Formula & Space group & Case & Method & Calculated energy gap [eV] \\
\hline
Cs1 Fr1 H2 Pt1 & I4mm & superlattice period 1 + 1 & r2SCAN meta-GGA & 1.7 \\
MgHfNbC & P2/m & 1 + 1 superlattice & HSE06 hybrid DFT & 0.0 \\
Pb1 Se1 Te1 Zn1 & - & atomically thin sheet & v2-sregTM & 1.5 \\
Mg2C & Fm-3m & - & DFT (PBEsol) & 0.7 \\